| Compound | System | Method | Remark | E$_{vac}$ − E$_{CBM}$ [eV] |
|---|---|---|---|---|
| ordered In$_{0.5}$Ga$_{0.5}$Se$_{0.5}$Te$_{0.5}$ | sheet | LDA | doubtful | 4.32 |
| WSSe | sheet | HSE06@PBE | doubtful | 2.92 |